Computed values

Experiment gives Hg2SiO4 (phase not stated) a refractive index of 1.95 (at 589 nm, greatest principal value). r²SCAN, of the electrons alone, at long wavelengths gives Hg2SiO4 in Pbcn an optical anisotropy Δn of 0.182 and an optical refractive index of 1.947.

DFT (r2SCAN) predicts that Nb2OF8 in C2/m has a theoretical density of 3.90 g/cm³, an energy above the convex hull of competing phases of 79 meV atom⁻¹ and an atomization energy per atom of 5.29 eV atom⁻¹.

DFT (r2SCAN) predicts that Li2MgGeTe4 in #82 has a net spin moment of 0.00 μ_B/atom.

DFT (r2SCAN) predicts that the (111) surface of Ce2Ni21B6 in Fm-3m (no spin) has a γ_surf of 2.00 J/m^2.